Calculated properties

HSE06 run on Mg4La4N4SO3 (Cm, no. 8), biaxial ε∥ = +1.5%, (001) plane finished: theoretical lowest direct band-gap energy E_dir = 1.980 eV, strain energy per atom = 2.579 meV per atom, average in-plane stress (tensile positive) = 1.500 GPa
HSE06+D3 run on C5H4N2O2 (P2_1/m, no. 11), ε_[010] = -1%, uniaxial finished: theoretical lowest direct band-gap energy E_dir = 4.416 eV, strain energy per atom = -0.021 meV per atom, σ_uniaxial (tensile > 0) = -0.274 GPa
HSE06 run on AlPS2Se2 (P1, no. 1) finished: theoretical lowest direct band-gap energy E_dir = 3.152 eV, mh* (harmonic average over directions) = 0.961 m₀, arithmetic mean of the Voigt and Reuss shear moduli = 15.46 GPa, Young's modulus E in the Hill approximation = 37.61 GPa, Poisson's ratio νH in the Hill approximation = 0.216, isotropic aggregate VP = 3.722 km s⁻¹
HSE06 run on Y6WSe12 (R-3, no. 148) finished: theoretical lowest direct band-gap energy E_dir = 0.887 eV
B3PW91 run on Sr2GeO2Te2 (C2/m, no. 12), at a pressure of 6 GPa finished: theoretical lowest direct band-gap energy E_dir = 2.000 eV
PBEsol run on Pb3O4 (Pbam, no. 55) finished: theoretical lowest direct band-gap energy E_dir = 1.539 eV
BLYP run on AlNbO4 (Cmcm, no. 63), using the AlVO4 cell parameters finished: theoretical lowest direct band-gap energy E_dir = 3.442 eV
HSE06 run on Li4SiGeS6 (Cm, no. 8), biaxial ε∥ = -1.5%, (001) plane finished: theoretical lowest direct band-gap energy E_dir = 2.396 eV, strain energy per atom = 2.361 meV per atom, average in-plane stress (tensile positive) = -1.210 GPa